DFT-HSE06 gives Ag<sub>2</sub>SnSeTe<sub>2</sub> in Cmc2<sub>1</sub>, #36 a V/N of 31.9 Å³/atom. PET-OMAD-S (machine-learned potential) gives In5AlSb6 in P3m1 a V/N of 33.6 Å³/atom.